Computed values

In experiments on InP (F-43m), the bulk modulus is 72.9 GPa. When zinc-blende InP [F-43m] is calculated with AM05, the bulk modulus is 64 GPa.